{"compound": "Ge3N4", "space_group": "I-43d", "method": "HSE06", "calculated electronic band gap [eV]": 3.46}
{"compound": "Zr3PbC2", "space_group": "P63/mmc", "method": "r2SCAN", "shear modulus [GPa]": 97, "Young's modulus [GPa]": 238}
{"compound": "ScIn3O6", "space_group": "R3, no. 146", "method": "r2SCAN", "mass per unit volume [g cm⁻³]": 6.45, "energy above the convex hull of competing phases [meV atom⁻¹]": 37, "cohesive energy per atom [eV atom⁻¹]": 5.14}
{"compound": "BeGa2Te4", "space_group": "I-4, no. 82", "method": "r2SCAN+rVV10", "formation energy [eV atom⁻¹]": -0.41}
{"compound": "Mn3Pd2", "space_group": "P2/m, no. 10", "method": "r2SCAN+rVV10", "maximum magnetic moment on an individual atom [Bohr magnetons]": 4.09, "saturation magnetization [T]": 0.00, "modulus of the electron spin polarization P(E_F) [%]": 0.00}
{"compound": "RbNa2Al4Hf6N13", "space_group": "P-3m1", "method": "HSE06", "calculated lowest direct bandgap [eV]": 2.34}
{"compound": "InAl2N3", "space_group": "P63mc, no. 186", "method": "r2SCAN+rVV10", "mass per unit volume [g cm⁻³]": 4.87, "cohesive energy per atom [eV atom⁻¹]": 5.14}
{"compound": "Tl13Sb5O2", "space_group": "P-1, no. 2", "method": "r2SCAN", "formation energy [eV atom⁻¹]": -0.26}
{"compound": "Be2BPN4", "space_group": "Pc", "method": "r2SCAN", "shear modulus [GPa]": 238, "Young's modulus [GPa]": 552}
{"compound": "RbSr3Cu11CoO16", "space_group": "C2/m", "method": "HSE06", "calculated electronic band gap [eV]": 2.27}
{"compound": "ReB6O12", "space_group": "P-1", "method": "r2SCAN", "remark": "the magnetic order is undecided", "total magnetic moment per atom [μB per atom]": 0.05}
{"compound": "Si2BP", "space_group": "I-42d, no. 122", "method": "G0W0 from r2SCAN", "calculated direct bandgap E_g,dir (G0W0 with SOC) [eV]": 1.07, "lowest direct bandgap relative to the fundamental bandgap (one-shot GW with spin-orbit interaction) [eV]": 0.00}
{"compound": "MgBe3TeSe3", "space_group": "P63mc, no. 186", "method": "r2SCAN+rVV10", "total magnetic moment per atom [μB per atom]": 0.00}
{"compound": "ScZrP2", "space_group": "P4/nmm, no. 129", "method": "r2SCAN+rVV10", "B_0 [GPa]": 125}
{"compound": "Zr3N2Se2", "space_group": "P63/mmc, no. 194", "method": "r2SCAN", "total magnetic moment per atom [μB per atom]": 0.00}
{"compound": "Mn23V2O50", "space_group": "C2/m, no. 12", "method": "r2SCAN+U+rVV10", "mass per unit volume [g cm⁻³]": 4.56, "energy above the convex hull of competing phases [meV atom⁻¹]": 96}
{"compound": "YFeSi", "space_group": "Pnma, no. 62", "method": "r2SCAN", "mass per unit volume [g cm⁻³]": 5.31, "energy above the convex hull of competing phases [meV atom⁻¹]": 79, "cohesive energy per atom [eV atom⁻¹]": 5.01, "total DOS at the Fermi energy [per eV per atom]": 0.39}
{"compound": "NaLiAl3SbTe4", "space_group": "Imm2", "method": "derived from HSE06, and from the study of doping limits (r2SCAN+rVV10, against HSE06's band edges)", "energy span from the hole-doping limit to the electron-doping limit [eV]": 1.10}
{"compound": "CrSb2O6", "space_group": "C2/c, no. 15", "method": "r2SCAN+U", "mass per unit volume [g cm⁻³]": 6.24, "energy above the convex hull of competing phases [meV atom⁻¹]": 14}
{"compound": "CdSnBi2", "space_group": "I-42d, no. 122", "system": "(213) facet", "method": "r2SCAN+rVV10", "γ_surf [J/m²]": 0.46}
{"compound": "KMo3Se3", "space_group": "P63/m, no. 176", "system": "(11-20) facet", "method": "r2SCAN+rVV10", "work function φ [eV]": 4.09}
{"compound": "RaB2O4", "space_group": "R-3c, no. 167", "system": "(10-17) facet", "method": "r2SCAN+rVV10", "γ_surf [J/m²]": 0.56}
{"compound": "InP4O11", "space_group": "P-1, no. 2", "method": "r2SCAN+rVV10", "mass per unit volume [g cm⁻³]": 3.33, "energy above the convex hull of competing phases [meV atom⁻¹]": 94, "cohesive energy per atom [eV atom⁻¹]": 5.14}
{"compound": "Pt5Si4", "space_group": "P21/m, no. 11", "method": "r2SCAN", "formation energy [eV atom⁻¹]": -0.70}